## Nb (niobium) (Im-3m, no. 229), substitutional Hf dopant
optB86b-vdW on r²SCAN geometries results
remark: not checked against measurements
heat of solution of Hf from bulk hafnium: 0.23 eV

## TiSi (titanium monosilicide) (Pnma, no. 62), In dopant on a Ti site
PBEsol on r²SCAN geometries results
remark: not checked against measurements
In impurity formation energy, referenced to bulk In and bulk Ti: 4.13 eV

## Ti5Si3 (pentatitanium trisilicide) (P63/mcm, no. 193), Cd dopant on a Si site, chemical potentials bounded by the elemental phases or spontaneous vacancy formation, competing compounds not considered
optB86b-vdW on r²SCAN geometries results
remark: not checked against measurements
solution energy of Cd under Ti-rich conditions, relative to bulk Cd: 0.81 eV
solution energy of Cd under Si-rich conditions, relative to bulk Cd: 2.88 eV

## interstitial Ni in amorphous La2O3, in charge state +2, EF = (E_VBM + E_CBM)/2, averaged over the most favourable site per cell
DD-PBE0 on r²SCAN geometries results
remark: not checked against measurements; a learned potential made the glass; the glass settled further in some cells
solution energy referenced to the isolated Ni atom: -3.73 eV

## Ti2CN (I41/amd), Cl trapped at a vacancy of C, Cl next to 6 Ti and 5 N and 7 C, one N atom moved from its own site to a site of C, including the vacancy's formation, Cl taken from HCl with release of H2, removed C referred to the pure element
RPBE on rescaled r²SCAN geometries results
remark: not checked against measurements
energy of solution ΔE_sol (ZPE not included): 2.87 eV
solution energy E_sol with r²SCAN ZPE: 2.89 eV

## ZrN (zirconium nitride) (Fm-3m, no. 225), Mg dopant on a Zr site
PBEsol on r²SCAN geometries results
remark: not checked against measurements
Mg impurity formation energy, referenced to bulk Mg and bulk Zr: 1.59 eV

## WC (tungsten carbide) (P-6m2, no. 187), interstitial B atom, most favorable B site, 3-fold coordinated by C, μ_B = μ(α-rhombohedral B)
PBEsol on rescaled r²SCAN geometries results
remark: not checked against measurements
energy of solution ΔE_sol (ZPE not included): 0.72 eV

## Ni2Al3 (P-3m1), Pt on Al's site, the lowest of the inequivalent sites
RPBE on r²SCAN geometries results
remark: not checked against measurements
Pt impurity formation energy, referenced to bulk Pt and bulk Al: 0.41 eV

## NbC (niobium monocarbide) (Fm-3m, no. 225), interstitial In atom
r2SCAN meta-GGA results
remark: not checked against measurements; it pushes an atom of C off its site
heat of solution of In from bulk indium: 11.07 eV

## Pd2Si (P-62m), Sc on Si's site, the lowest of the inequivalent sites, rich limits set by the pure elements or spontaneous vacancies, ignoring other compounds
RPBE on r²SCAN geometries results
remark: not checked against measurements
solution energy of Sc under Pd-rich conditions, relative to bulk Sc: -2.26 eV
solution energy of Sc under Si-rich conditions, relative to bulk Sc: -0.28 eV

## W2C (ditungsten carbide) (P-31m, no. 162), interstitial Be atom
r2SCAN meta-GGA results
remark: not checked against measurements
heat of solution of Be from bulk beryllium: 1.68 eV

## TaN (P-62m), K on Ta's site, the lowest of the inequivalent sites, rich limits set by the pure elements or spontaneous vacancies, ignoring other compounds
optB86b-vdW on r²SCAN geometries results
remark: not checked against measurements; may not be converged with the cell's size
solution energy of K under Ta-rich conditions, relative to bulk K: 4.84 eV
solution energy of K under N-rich conditions, relative to bulk K: 2.16 eV